clean ($\bar{1}$11) face of ZrO$_2$ in the monoclinic phase, W atom (in F4W; bonded to 4 F, and to 2 O of the surface) of the adsorbed product of the step WF5* → WF4* + F* (earlier: WF6 dissociates at its bond to F), coverage 0.75 per nm² by HSE06 ΔSCF on r2SCAN+rVV10 geometries (remark: its lab check passed, but had no case like this; its calibration, in a metal, may not carry over; the product may have lower forms; less sure, as electrons probably drifted into a level that the hole pulls down; less sure for a transition metal in a compound) => core-level W 4f7/2 binding energy (from the vacuum level of the adsorbate-free surface, calibrated to one measured line) 42.02 eV